rev-vdW-DF2 gives the surface reaction Al(iPr-amd)(CH3)2(ads) → Al(CH3)2(ads) + iPr-amd(ads) on CoAl(110) (Al/Co termination) (iPr-amd: N,N'-diisopropylacetamidinate) (remark: this method puts whole depositions too far uphill) a surface reaction energy ΔE, each adsorbate in its own cell of -0.26 eV.
rev-vdW-DF2 predicts that the reaction Ru(Me-amd)2* → Ru(CH3NC(CH3)NCH2)(Me-amd)* + H* on Ru(10-11) (Me-amd: N,N'-dimethylacetamidinate) (remark: this method puts whole depositions too far uphill) has a surface reaction energy ΔE, each adsorbate in its own cell of -0.36 eV.
RPBE//rev-vdW-DF2 gives BCl2(a) → BCl(a) + Cl(a) on the Rh(211) facet (remark: not checked against measurements) a surface reaction energy ΔE, each adsorbate in its own cell of -1.38 eV.
HSE06-D3(BJ)//r2SCAN+rVV10 gives the reaction O-H* + O-BCl2* → (O)2BCl* + HCl (later ligand exchange; following O-H* + BCl3 → O-BCl2* + HCl; the grafted B is bonded to one O of the surface) on low-cristobalite SiO2(101) with 4.9 single silanol groups per square nanometre (in-plane supercell area 1.63 nm²) (remark: not checked against measurements) an energy of reaction to the separated products of 0.53 eV, a ΔE_rxn (adsorbed products, before desorption) of 0.14 eV and an energy of desorption of the gaseous product of 0.38 eV.